Calculations on CoAs2O6 (space group P-31m) with r²SCAN+U yield a formation energy of -1.44 eV per atom.
Calculations on Ba$_5$SrO$_6$ (barium strontium oxide) (space group C2/m, #12) with r²SCAN yield a formation energy of -2.78 eV per atom.
With r²SCAN+rVV10, we obtain for Sr2AlSbO6 (space group Fm-3m) a formation energy of -2.87 eV per atom.
With r²SCAN+rVV10, we obtain for Tb$_5$Ni$_2$Sb (terbium nickel antimonide) (space group I4/mcm, #140) a formation energy of -0.59 eV per atom.
Calculations on HoMg2Co9 (space group R-3m) with r²SCAN yield a formation energy of -0.05 eV per atom.
With r²SCAN, we obtain for Nb$_3$GaC$_2$ (niobium gallium carbide) (space group P6$_3$/mmc, #194) a formation energy of -0.64 eV per atom.
Calculations on double perovskite NaLa$_2$OsO$_6$ with r²SCAN yield a formation energy of -2.65 eV per atom.
Calculations on SrMg3SiN4 (space group I41/a) with r²SCANh yield a formation energy of -1.19 eV per atom.
With r²SCAN, we obtain for CeCu2Zn3 (space group P6/mmm) a formation energy of -0.29 eV per atom.
Calculations on K$_2$Ba$_2$O$_3$ (potassium barium oxide) (space group R-3m, #166) with r²SCAN yield a formation energy of -2.04 eV per atom.
With r²SCAN+rVV10, we obtain for Zn$_2$GeTe$_4$ (space group I-42m, #121) a formation energy of -0.31 eV per atom.
With r²SCAN, we obtain for Ta4NbC4 (space group I4/m) a formation energy of -0.70 eV per atom.
With PBEsol, we obtain for Pr$_2$SbO$_2$ (space group I4/mmm, #139) a formation energy of -2.58 eV per atom.
With r²SCAN, we obtain for Ba$_2$ThTiO$_6$ (barium thorium titanium oxide) (space group P4/mmm, #123) a formation energy of -3.41 eV per atom.
Calculations on intermetallic Sr$_2$CaRh (space group Cmcm, #63) with r²SCAN+rVV10 yield a formation energy of -0.18 eV per atom.
With r²SCAN, we obtain for Sr2ZnIrO6 (space group I4/m, no. 87) a formation energy of -2.02 eV per atom.
With r²SCAN+rVV10, we obtain for Hg$_3$TeS$_2$ (space group Fdd2, #43) a formation energy of -0.17 eV per atom.
With r²SCAN+rVV10, we obtain for RbBiO$_2$ (rubidium bismuth oxide) (space group C2/c, #15) a formation energy of -1.51 eV per atom.
Calculations on orthorhombic-I zirconia with HSE06+D3 yield a formation energy of -3.63 eV per atom. Measurements on ZrO2 (baddeleyite, P21/c) find a formation enthalpy of -1100.6 kJ/mol, or -3.8023 eV/atom.
With r²SCAN+rVV10, we obtain for Rb$_2$Ag$_2$SnTe$_4$ (rubidium silver tin telluride) (space group Ibam, #72) a formation energy of -0.60 eV per atom.
With optB86b-vdW, we obtain for tin sesquiselenide (Sn$_2$Se$_3$) (space group P-3m1, #164) a formation energy of -0.39 eV per atom.
Calculations on lithium tetrachlorogallate (LiGaCl$_4$) (space group P2$_1$/c, #14) with r²SCAN yield a formation energy of -1.61 eV per atom.
Calculations on KInO$_2$ (potassium indium oxide) (space group R-3m, #166) with HSE06+D3 yield a formation energy of -1.75 eV per atom.
With r²SCAN+rVV10, we obtain for PbZrO4 (space group I41/a) a formation energy of -2.38 eV per atom.